DFT results

compound  system  theory  remark  result
amorphous indium gallium zinc oxide with an atomic ratio of In:Ga:Zn = 1:2:1  O atom (bonded to 3 In and 1 Zn; 3.26 Å from the defect) at an O vacancy (charge 0; the missing O was bonded to 1 In, 2 Ga and 1 Zn; nearest metals Ga at 1.6 Å, In at 1.7 Å, Ga at 2.5 Å, Zn at 2.6 Å and In at 3.8 Å)  HSE06 on r2SCAN geometries  such values missed their lab check; a learned potential made the glass  nuclear quadrupole coupling constant C_Q of ¹⁷O -3.67 MHz
indium gallium oxide (amorphous, 1 In per 1 Ga)  O atom (bonded to 3 In and 1 Ga at 1.87 to 2.41 Å), sample 4, generated by quenching, no defect introduced  r2SCAN with semicore states  such values missed their lab check; a learned potential made the glass  nuclear quadrupole coupling constant C_Q of ¹⁷O 3.15 MHz
low-density amorphous InGaZnO₄ (5.24 g/cm³)  O atom (bonded to 2 In and 1 Ga; 3.17 Å from the defect) at an O vacancy (charge 0; the missing O was bonded to 1 In, 1 Ga and 1 Zn; nearest metals Zn at 1.7 Å, In at 1.7 Å, Ga at 2.8 Å, In at 3.1 Å and Ga at 3.3 Å)  LAK on r2SCAN geometries  such values missed their lab check; a learned potential made the glass  nuclear quadrupole coupling constant C_Q of ¹⁷O 4.17 MHz
amorphous indium gallium zinc oxide with an atomic ratio of In:Ga:Zn = 5:1:6  O atom (bonded to 3 In and 1 Zn; 2.93 Å from the defect) at interstitial H (charge -1; as H on metal; nearest metals Zn at 1.7 Å, Zn at 1.8 Å, In at 2.6 Å, In at 2.9 Å and Ga at 3.0 Å)  r²SCAN  such values missed their lab check; a learned potential made the glass; usually not the lowest form at this charge  nuclear quadrupole coupling constant C_Q of ¹⁷O 4.22 MHz; electric field gradient asymmetry parameter 0.61
amorphous In-Ga-Zn oxide (In:Ga:Zn = 4:1:1)  O atom (bonded to 2 In and 1 Ga at 1.85 to 2.17 Å), defect-free, quenched sample 4  r2SCAN with semicore states  such values missed their lab check; a learned potential made the glass  nuclear quadrupole coupling constant C_Q of ¹⁷O 5.10 MHz
amorphous In-Ga-Zn oxide (In:Ga:Zn = 5:1:3)  O atom (bonded to 2 In and 2 Zn at 2.03 to 2.37 Å), defect-free, quenched sample 1  LAK on r2SCAN geometries  such values missed their lab check; a learned potential made the glass; the sign means little, as η is near 1  nuclear quadrupole coupling constant C_Q of ¹⁷O -2.69 MHz
indium zinc oxide (amorphous, 1 In per 3 Zn)  O atom (bonded to 1 In and 3 Zn; 3.82 Å from the defect) at interstitial H (charge -1; as a hydroxyl; nearest metals Zn at 2.3 Å, Zn at 2.4 Å, Zn at 2.5 Å, Zn at 2.7 Å and Zn at 2.9 Å)  LAK on r2SCAN geometries  such values missed their lab check; a learned potential made the glass; it may ionize in a larger cell; metals trap two of the electrons, and in HSE06 such forms are almost never as stable as charge +1; includes a lasting rearrangement of the glass  nuclear quadrupole coupling constant C_Q of ¹⁷O -2.30 MHz
amorphous In-Ga-Zn oxide (In:Ga:Zn = 3:1:2)  O atom (bonded to 2 In and 2 Zn; 3.53 Å from the defect) at an O vacancy holding one H (charge +1; as H on metal; the missing O was bonded to 3 In; nearest metals In at 2.0 Å, In at 2.3 Å, In at 2.5 Å, Zn at 3.6 Å and In at 3.7 Å)  HSE06 on r2SCAN geometries  such values missed their lab check; a learned potential made the glass  nuclear quadrupole coupling constant C_Q of ¹⁷O 0.65 MHz
amorphous Ga-Zn oxide (Ga:Zn = 1:2)  O atom (bonded to 2 Ga and 2 Zn; 2.80 Å from the defect) at interstitial H (charge +1; as a hydroxyl; nearest metals Zn at 2.3 Å, Ga at 2.4 Å, Ga at 2.8 Å, Zn at 3.0 Å and Zn at 3.1 Å)  r²SCAN  such values missed their lab check; a learned potential made the glass; includes a lasting rearrangement of the glass  nuclear quadrupole coupling constant C_Q of ¹⁷O -2.64 MHz; electric field gradient asymmetry parameter 0.73
amorphous indium gallium zinc oxide with an atomic ratio of In:Ga:Zn = 1:3:2  O atom (bonded to 1 In and 2 Ga at 1.85 to 2.28 Å), sample 4, generated by quenching, no defect introduced  r2SCAN with semicore states  such values missed their lab check; a learned potential made the glass  nuclear quadrupole coupling constant C_Q of ¹⁷O 5.16 MHz
amorphous indium gallium zinc oxide with an atomic ratio of In:Ga:Zn = 1:1:4  O atom (bonded to 1 In and 2 Zn at 1.84 to 2.05 Å), sample 3, generated by quenching, no defect introduced  LAK on r2SCAN geometries  such values missed their lab check; a learned potential made the glass; the sign means little, as η is near 1  nuclear quadrupole coupling constant C_Q of ¹⁷O -3.16 MHz
amorphous In₂O₃  O atom (bonded to 3 In; 3.95 Å from the defect) at interstitial H (charge +1; as a hydroxyl; nearest metals In at 2.6 Å, In at 2.7 Å, In at 2.8 Å, In at 2.9 Å and In at 3.1 Å)  HSE06 on r2SCAN geometries  such values missed their lab check; a learned potential made the glass  nuclear quadrupole coupling constant C_Q of ¹⁷O 4.11 MHz
amorphous indium gallium zinc oxide with an atomic ratio of In:Ga:Zn = 2:2:1  O atom (bonded to 1 In, 1 Ga and 1 Zn; 3.01 Å from the defect) at interstitial H (charge -1; as H on metal; nearest metals Ga at 1.6 Å, In at 2.7 Å, Zn at 2.8 Å, In at 3.1 Å and Ga at 3.5 Å)  HSE06 on r2SCAN geometries  such values missed their lab check; a learned potential made the glass; usually not the lowest form at this charge; includes a lasting rearrangement of the glass  nuclear quadrupole coupling constant C_Q of ¹⁷O 5.43 MHz
amorphous indium gallium zinc oxide with an atomic ratio of In:Ga:Zn = 1:1:2  O atom (bonded to 2 Ga and 1 Zn; 2.85 Å from the defect) at interstitial H (charge -1; as a hydroxyl; nearest metals Zn at 2.5 Å, Zn at 2.5 Å, Zn at 2.6 Å, Ga at 2.7 Å and In at 2.8 Å)  r²SCAN  such values missed their lab check; a learned potential made the glass; metals trap two of the electrons, and in HSE06 such forms are almost never as stable as charge +1; includes a lasting rearrangement of the glass  nuclear quadrupole coupling constant C_Q of ¹⁷O 5.90 MHz; electric field gradient asymmetry parameter 0.52
indium gallium oxide (amorphous, 2 In per 1 Ga)  O atom (neighbours Ga at 1.91 Å (which has 4 O), Ga at 1.98 Å (5 O), In at 2.27 Å (6 O), In at 2.40 Å (3 O); 2.51 Å from the defect) at an O vacancy holding one H (charge -1; as H on metal; the missing O was bonded to 2 In and 1 Ga; nearest metals In at 1.4 Å, In at 1.9 Å, Ga at 2.2 Å, In at 3.4 Å and In at 3.4 Å)  LAK on r2SCAN geometries  such values missed their lab check; a learned potential made the glass; metals trap two of the electrons, and in HSE06 such forms are almost never as stable as charge +1  nuclear quadrupole coupling constant C_Q of ¹⁷O -4.26 MHz; electric field gradient asymmetry parameter 0.58
indium gallium oxide (amorphous, 1 In per 2 Ga)  O atom (neighbours Ga at 1.88 Å (which has 4 O), Ga at 1.89 Å (4 O), In at 2.27 Å (5 O); 2.92 Å from the defect) at an O vacancy holding one H (charge +1; as H on metal; the missing O was bonded to 2 In and 1 Ga; nearest metals Ga at 1.9 Å, In at 2.2 Å, In at 2.4 Å, Ga at 3.0 Å and Ga at 3.4 Å)  LAK on r2SCAN geometries  such values missed their lab check; a learned potential made the glass  nuclear quadrupole coupling constant C_Q of ¹⁷O 6.39 MHz; electric field gradient asymmetry parameter 0.25
amorphous indium gallium zinc oxide with an atomic ratio of In:Ga:Zn = 2:1:2  O atom (bonded to 2 Ga and 1 Zn; 2.93 Å from the defect) at interstitial H (charge -1; as a hydroxyl; nearest metals Zn at 2.3 Å, Ga at 2.5 Å, Ga at 2.5 Å, Zn at 2.6 Å and Zn at 2.8 Å)  LAK on r2SCAN geometries  such values missed their lab check; a learned potential made the glass; metals trap two of the electrons, and in HSE06 such forms are almost never as stable as charge +1  nuclear quadrupole coupling constant C_Q of ¹⁷O 4.14 MHz
amorphous In-Zn oxide (In:Zn = 1:1)  O atom (bonded to 2 In and 2 Zn at 2.04 to 2.27 Å), defect-free, quenched sample 4  r2SCAN with semicore states  such values missed their lab check; a learned potential made the glass  nuclear quadrupole coupling constant C_Q of ¹⁷O -1.84 MHz